{"compound": "hydroxyl-covered monoclinic ZrO2(-111) with a bridging OH density of 4.5 × 10¹⁴ cm⁻²", "system": "surface Zr atom (bonded to 6 O, and to O of the adsorbate; 1.3 Å below the adsorbate-free surface's top heavy atom) beside reacted SOCl2 (split into OS (on O and Zr), HCl (with H from the slab, on Zr) and Cl (on Zr)), coverage = 0.75/nm2", "method": "r²SCAN ΔSCF on r²SCAN+rVV10 geometries", "remark": "its lab check passed, but had no case like this; its calibration, in a metal, may not carry over; other products may be lower; less sure for a transition metal in a compound", "binding energy Eb of the zirconium 3d5/2 level with respect to the vacuum level of the surface without adsorbates (calibrated to one measured line) [eV]": 186.45}